Simulation summary

[r2SCAN-L] ZnZrNb2O8 in C2/c, #15, element: O: change of ¹⁷O's mean shielding with volume = -2.45 ppm per %, largest span of ¹⁷O's shielding = 623 ppm